Computed values

Within r²SCAN, trigonal GeSbSc3Se7 (P3m1, trigonal) (remark: doubtful: it includes the strain energy of another functional's geometry) is found to have a formation energy of -1.25 eV per atom.
Within LDA, W2MoSi6 (C2/m) (remark: doubtful: it includes the strain energy of another functional's geometry) is found to have a formation energy of -0.47 eV per atom.
Ga2AlAs3 (Cm) (Cm order with 44% unlike pairs) was studied in SevenNet-0 (machine-learned potential), where its formation energy equals -0.40 eV per atom.
trigonal Al3AsNP (P3m1, trigonal) was studied in LDA, where its formation energy equals -0.61 eV per atom.